monoclinic Al2(SO4)(OH)3Cl·6H2O(010) slab (C2/c), terminated by 2 H over 2 O, from the bulk band edges; DFT-HSE06; electron affinity: 0.89 eV
monoclinic gadolinium sesquioxide(100) slab (C2/m), terminated by half a layer of O over GdO, from the bulk band edges; DFT-HSE06; electron affinity: 1.65 eV [observed: Gd2O3 (Ia-3): electron affinity = 2.5 eV]
monoclinic LaP7(010) slab (P21/c), terminated by P over P, P and La, from the bulk band edges; DFT-HSE06; electron affinity: 3.75 eV
tetragonal In2Se2S(101) slab (I41md), terminated by half a layer of In over S, from the bulk band edges; DFT-HSE06; electron affinity: 4.33 eV
rhabdophane-type lanthanum(III) phosphate(21-30) slab, terminated by O (out of LaPO6) over O, half a layer of La2P2O2, O, LaPO5 (out of LaPO6) and O, from the bulk band edges; DFT-HSE06; electron affinity: 1.35 eV
triclinic C12H36AgBiI12N4(-111) slab (P-1), terminated by H (out of C2NH) over half a layer of C2H6I2, H, H, HI, C2N (out of C2NH) and C, from the bulk band edges; DFT-HSE06; electron affinity: 2.72 eV
tetragonal Mg2Cd3Se5(001) slab (I-4m2), terminated by half a layer of Cd over Se, Mg, Se, Cd, Se and Cd, from the bulk band edges; DFT-HSE06; electron affinity: 3.99 eV
Cs2WS4 (Pnma), (101) surface, ending in Cs over 2 S and S, from the bulk band edges; r²SCAN+rVV10; electron affinity: 2.82 eV
MgBr2 (P-3m1), (01-13) surface, ending in Br over Mg, from the bulk band edges; DFT-HSE06; electron affinity: 2.17 eV
tetragonal WO3 (P4/ncc), (100) surface, ending in half a plane of WO over O, from the bulk band edges; DFT-r2SCAN; electron affinity: 7.21 eV [observed: WO3 (P21/c): electron affinity = 6.4 eV]
orthorhombic YWN3(100) slab (Ama2), terminated by YWN3 over YWN3, from the bulk band edges; DFT-r2SCAN; electron affinity: 3.00 eV
rhombohedral ZnP2N4(02-21) slab (R-3), terminated by P over N, P and ZnN3, from the bulk band edges; DFT-r2SCAN; electron affinity: 1.67 eV
orthorhombic SrGd2O4(100) slab (Pnma), terminated by half a layer of Sr over O, O and Gd, from the bulk band edges; DFT-r2SCAN; electron affinity: 0.09 eV
triclinic C6H4CuN5(122) slab (P-1), terminated by CuN over N, from the bulk band edges; r²SCAN+rVV10; electron affinity: 2.78 eV
orthorhombic YRhO3(010) slab (Pnma), terminated by half a layer of Rh over O, from the bulk band edges; DFT-HSE06; electron affinity: 4.31 eV
MgNb2O6 (P42/mnm), (001) surface, ending in half a plane of MgO2 over NbO2, from the bulk band edges; DFT-HSE06; electron affinity: 3.04 eV